Calculated properties

With r²SCAN, we obtain for a film with its surfaces parallel to the (101̄0) planes of AuCa₆Sb₂ (about 14 Å thick (on the ordered crystal's own axes), with Sr for the outermost Ca) a D(E) averaged from about 0.2 eV below to about 0.2 eV above EF of 0.406 states/eV per atom.
With r²SCAN, we obtain for a neutral vacant Ga site in trigonal Au₆CaGa₂ (P3̄1m) (27-atom cell, from the pure elements) a ΔEf of 0.86 eV.